Calculated properties

At the HLE16 level, Cu2C2N2SeS (P3m1, no. 156) shows a strong optical absorption onset E_onset at 10 μm⁻¹ of 3.888 eV, an optical reflectivity at a wavelength of 589 nm of 12.43 %, a real part of the complex refractive index at 589 nm of 2.089, an extinction coefficient k at 589 nm of 0.000, a real part of the complex refractive index at 193 nm of 1.890 and an extinction coefficient k at 193 nm of 0.623.
At the DFT-LDA level, RbClF6 (R-3m, no. 166) shows a formation energy of -1.55 eV per atom.
According to vdW-DF-C09, YAlCO (R-3m, no. 166) has a me* of 0.37 m_0.
According to GGA-PBEsol, BaRhO6Br (P312, no. 149) (remark: doubtful: two programs disagree under PBEsol) has a hole conductivity effective mass (directional harmonic mean) of 1.340 m_0.